Simulation summary

Within PBE, Sn4TeSe3 (space group #221) (remark: doubtful) is found to have a shear modulus (Hill average) of 27.76 GPa, a Young's modulus (Hill average) of 69.74 GPa, a Poisson's ratio (Hill average) of 0.256, a longitudinal speed of sound in a polycrystal of 3.759 km/s, a transverse speed of sound in a polycrystal of 2.153 km/s and an elastic Debye temperature of 231.6 K.
rock-salt NbC (space group #225) was studied in PET-OMat-S (machine-learned potential), where its shear modulus (Hill average) equals 149.9 GPa, its Young's modulus (Hill average) equals 382.3 GPa, its elastic constant C11 equals 582.2 GPa, its elastic constant C12 equals 134.3 GPa and its elastic constant C44 equals 114.0 GPa. In the lab, NbC (Fm-3m) shows a shear modulus of 167 GPa (average shear modulus), a Young's modulus of 580 GPa, a C11 of 620 GPa (rock salt, single crystal), a C12 of 200 GPa (rock salt, single crystal) and a C44 of 150 GPa (rock salt, single crystal).
Within SevenNet-l3i5 (machine-learned potential), Zr2S3O (space group #26) is found to have a shear modulus (Hill average) of 50.87 GPa, a Young's modulus (Hill average) of 133.1 GPa, a highest zone-centre vibration of the computed cell of 489.6 cm⁻¹, a Poisson's ratio (Hill average) of 0.308, a longitudinal speed of sound in a polycrystal of 6.021 km/s and a transverse speed of sound in a polycrystal of 3.169 km/s.
Si6SnC5 (space group P31m) was studied in SevenNet-l3i5 (machine-learned potential), where its shear modulus (Hill average) equals 68.83 GPa, its Young's modulus (Hill average) equals 171.9 GPa, its highest zone-centre vibration of the computed cell equals 951.6 cm⁻¹, its energy of mixing from SiSn and SiC in the P-6m2 structure equals 169.8 meV/atom, its Poisson's ratio (Hill average) equals 0.249 and its longitudinal speed of sound in a polycrystal equals 7.451 km/s.
Al6PN5 (space group #8) was studied in SevenNet-l3i5 (machine-learned potential), where its shear modulus (Hill average) equals 79.17 GPa, its Young's modulus (Hill average) equals 204.9 GPa, its highest zone-centre vibration of the computed cell equals 664.7 cm⁻¹, its Poisson's ratio (Hill average) equals 0.294, its Vickers hardness (empirical estimate) equals 11.96 GPa and its longitudinal speed of sound in a polycrystal equals 9.399 km/s.
Mg2Hf2ZrTiO10 (space group #8) was studied in MACE-MPA-0 (machine-learned potential), where its shear modulus (Hill average) equals 60.11 GPa, its Young's modulus (Hill average) equals 156.8 GPa, its highest zone-centre vibration of the computed cell equals 686.0 cm⁻¹, its energy of mixing from MgHfTiO5 and MgHfZrO5 in the Amm2 structure equals 3.037 meV/atom, its Poisson's ratio (Hill average) equals 0.304 and its longitudinal speed of sound in a polycrystal equals 6.214 km/s.
Within SevenNet-0 (machine-learned potential), HfTiC2 (space group #12) is found to have a shear modulus (Hill average) of 145.3 GPa, a Young's modulus (Hill average) of 365.7 GPa and a Poisson's ratio (Hill average) of 0.258.
Within r²SCAN, zinc-blende SiGe is found to have a shear modulus (Hill average) of 63.87 GPa, a Young's modulus (Hill average) of 153.0 GPa, an energy of mixing from Si and Ge in the Fd-3m structure of 13.75 meV/atom, a Poisson's ratio (Hill average) of 0.198, a longitudinal speed of sound in a polycrystal of 6.573 km/s and a transverse speed of sound in a polycrystal of 4.035 km/s.
TiNbP2 (space group #44) was studied in MACE-MPA-0 (machine-learned potential), where its shear modulus (Hill average) equals 100.1 GPa, its Young's modulus (Hill average) equals 252.7 GPa, its Poisson's ratio (Hill average) equals 0.263, its longitudinal speed of sound in a polycrystal equals 7.509 km/s, its transverse speed of sound in a polycrystal equals 4.261 km/s and its elastic Debye temperature equals 568.5 K.
ZrTiNbN3 (space group #44) was studied in SevenNet-0 (machine-learned potential), where its shear modulus (Hill average) equals 92.51 GPa and its Young's modulus (Hill average) equals 250.2 GPa.
Within SevenNet-0 (machine-learned potential), Sc3In2N5 (space group R-3m) is found to have a shear modulus (Hill average) of 85.89 GPa, a Young's modulus (Hill average) of 221.9 GPa, an elastic constant C11 of 314.1 GPa, an elastic constant C12 of 130.0 GPa, an elastic constant C13 of 106.4 GPa and an elastic constant C33 of 290.0 GPa.
ScInN2 (space group #12) was studied in SevenNet-l3i5 (machine-learned potential), where its shear modulus (Hill average) equals 93.01 GPa and its Young's modulus (Hill average) equals 237.9 GPa.